Task: estimate the harmonic transition-state theory on RPBE//rev-vdW-DF2 result for the reaction Al(C2H5)3F* → Al(C2H5)2F* + C2H5* on Al/Rh-terminated RhAl(110).
Answer: log10 of the reverse reaction rate per site in s⁻¹ at unit coverages and 300 °C 3.9

Q: What does harmonic transition-state theory on r²SCAN+rVV10//rev-vdW-DF2 give for the surface reaction Al(CH3)3(ads) + MoF6(ads) → Al(CH3)3F(ads) + MoF5(ads) on Mo(321) (remark: the same calculation in rev-vdW-DF2 missed its lab check on barriers; a bond is so stretched that an adsorbate may be little more than its pieces; only an estimate, as no saddle converged; a reactant or product has no intact minimum)?
A: The log10 of the reverse reaction rate per site in s⁻¹ at unit coverages and 300 °C is -0.9.

Q: What does harmonic transition-state theory on RPBE//rev-vdW-DF2 give for the decomposition of the OH adsorbate to H and O adatoms on silicon-terminated TaSi2(10-12) (remark: the surface itself rearranges)?
A: The log10 of the reverse reaction rate per site in s⁻¹ at unit coverages and 300 °C is 1.6.

Task: estimate the harmonic transition-state theory on rev-vdW-DF2 result for the reaction Ta(NH)Cl4* → TaCl4* + NH* on N-terminated ε-TaN(10-11) (remark: this method missed its lab check on barriers; the barrier may be far too high, as the path may not begin at the reactant's lowest pose).
Answer: log10 of the reverse reaction rate per site in s⁻¹ at unit coverages and 300 °C -5.8